| Compound | Space group | Case | Theory | Remark | Result |
|---|---|---|---|---|---|
| ZrAu3 | Pmmn | neutral Au interstitial, 32-atom cell | r²SCAN | - | largest shift of a host atom 1.506 Å |
| ordered MnAl2.5Ga0.5 | Cmmm | - | PBEsol+DMFT | - | theoretical band gap 0.0 eV |
| Pd6Cu2Ge(001) surface | C2/m | 15.4 Å film | HSE06 | doubtful: it includes the strain energy of another functional's geometry | surface energy 1.6 J/m² |
| Zn4P6N12Se | I-43m | Vac_N^{0}, 46-atom cell | GGA-PBEsol | - | net spin moment of the cell 1 μB; largest spin moment on one atom 0.114 μB |